Computed values

With HSE12s, we obtain for Sn2NbTaS4Se4 [P-1] (remark: doubtful: it includes the strain energy of another functional's geometry) a mixing energy relative to NbSnS2Se2 and TaSnS2Se2 in the C2/m structure of -1.842 meV atom⁻¹.